formula	space group	case	method	remark	formation energy E_f [eV]
ordered Ge0.5Si0.5O2	P21212	neutral missing Ge atom (VGe), relative to the pure elements, supercell of 24 atoms	GGA-PBE	-	9.74
In3AlP4	Pmm2	neutral Al-on-In antisite (site 1 of 2), 32-atom cell, from the pure elements	PET-OMat-S+D3(BJ) (machine-learned potential)	-	-0.73
ordered Sc0.75Al0.25N	C2/m	neutral missing Sc atom (VSc) (site 1 of 2), relative to the pure elements, supercell of 32 atoms	GGA-PBEsol	-	9.12
ordered Hf0.25Zr0.75O2	I-42m	neutral Hf antisite on the Zr site (HfZr) (site 1 of 2), relative to the pure elements, supercell of 24 atoms	SevenNet-l3i5 (machine-learned potential)	-	-0.55
MgZnO2	R3m	neutral Zn vacancy, 28-atom cell, from the pure elements	GGA-PBEsol	-	5.94
Nb2HfSnS8	P3m1	neutral missing S atom (VS) (site 8 of 8), relative to the pure elements, supercell of 48 atoms	DFT-LDA	doubtful: it includes the strain energy of another functional's geometry	1.82
Bi3SbSeTe5	P1	neutral Se-on-Te antisite (site 2 of 5), 30-atom cell, from the pure elements	PET-MAD-S 1.6+D3(BJ) (machine-learned potential)	-	-0.26
In3Al2P4As	Cm	neutral In vacancy (next to 1 As and 3 P), 30-atom cell, from the pure elements	DFT-LDA	doubtful	3.60
HfTa2Mo2C5	C2/m	neutral C interstitial, 30-atom cell, from the pure elements	PET-MAD-S 1.6 (machine-learned potential)	-	3.76
ordered AlTe0.5Se0.5	R3m	neutral missing Te atom (VTe), relative to the pure elements, supercell of 28 atoms	PBE+D3	doubtful: it includes the strain energy of another functional's geometry	1.72
PbGeSi4	P3m1	neutral missing Si atom (VSi) (site 1 of 4), relative to the pure elements, supercell of 24 atoms	MACE-MPA-0 (machine-learned potential)	-	1.91
CaMn2Sb2	P-3m1	neutral Ca-on-Sb antisite, under -2.4% of biaxial strain in the (0001) plane (on the ordered crystal's own axes), 30-atom cell, from the pure elements	GGA-PBEsol	-	3.54
Mo3WTa3	R3m	neutral missing Ta atom (VTa) (site 3 of 3), relative to the pure elements, supercell of 28 atoms	GGA-PBEsol	-	4.83
YScInN3	P3m1	neutral Sc-on-In antisite, 24-atom cell, from the pure elements	r²SCAN	-	-4.26
TiWSi4	F222	neutral W vacancy, 36-atom cell, from the pure elements	PET-MAD-S 1.6 (machine-learned potential)	-	2.86
SiGe2	P3m1	neutral missing Ge atom (VGe) (site 8 of 8), 36-site supercell, μ_Ge at the Ge-rich limit	r²SCAN	doubtful	2.83
CaAuAs	P63/mmc	neutral Au vacancy, 24-atom cell, from the pure elements	SCAN	doubtful: it includes the strain energy of another functional's geometry	1.11
TiSiC2	R3m	neutral interstitial O atom (O_i), relative to the pure elements, supercell of 28 atoms	DFT-LDA	doubtful: it includes the strain energy of another functional's geometry	-2.04
CrPAs	C2/m	neutral P antisite on the As site (PAs), relative to the pure elements, supercell of 36 atoms	GGA-PBEsol	-	-0.42
MnB2	P6/mmm	neutral interstitial H atom (H_i), 24-site supercell, μ_B at the B-rich limit	r²SCAN	doubtful: it includes the strain energy of another functional's geometry	2.63
GeSc4Te7	P-3m1	neutral Te vacancy (site 3 of 4), 36-atom cell, from the pure elements	GGA-PBE	doubtful	3.05
Zr4CN3	R-3m	neutral N-on-C antisite, 32-atom cell, from the pure elements	GGA-PBEsol	doubtful: it includes the strain energy of another functional's geometry	-1.90
PbSnSSe	-	neutral S antisite on the Se site (SSe) in a sheet, relative to the pure elements, supercell of 36 atoms	DFT-LDA	-	-0.30
ordered Mg0.25Zn0.75O	P-43m	neutral Mg antisite on the Zn site (MgZn), relative to the pure elements, supercell of 32 atoms	GGA-PBE	-	-2.43
H2CdO2	P-3m1	neutral H vacancy, 30-atom cell, from the pure elements	MACE-MPA-0+D3(BJ) (machine-learned potential)	-	2.29
NiRhAs	P4/nmm	neutral As antisite on the Ni site (AsNi), relative to the pure elements, supercell of 24 atoms	r²SCAN	doubtful: it includes the strain energy of another functional's geometry	4.26
Ge2Si5C	I-4	neutral interstitial Li atom (Li_i), relative to the pure elements, supercell of 32 atoms	r²SCAN	-	0.57
ordered Ge0.8Si0.2	C2/m	neutral missing Si atom (VSi), 30-site supercell, μ_Si at the Si-rich limit	PET-MAD-S 1.6+D3(BJ) (machine-learned potential)	-	2.52
SnTiS2Te2	P3m1	neutral missing Te atom (VTe) (next to 3 Ti), relative to the pure elements, supercell of 24 atoms	PET-OMat-S (machine-learned potential)	doubtful: it includes the strain energy of another functional's geometry	1.41
Hf3ZrN4	Cm	neutral C interstitial, 40-atom cell, from the pure elements	PET-OMat-S (machine-learned potential)	-	4.21
HfTi2N3	P-3m1	neutral Hf vacancy, 24-atom cell, from the pure elements	PET-OMat-S (machine-learned potential)	-	2.63
Hf3N4	I-43d	neutral interstitial Cu atom (Cu_i), 28-site supercell, μ_N at the N-rich limit	MACE-MPA-0 (machine-learned potential)	-	1.54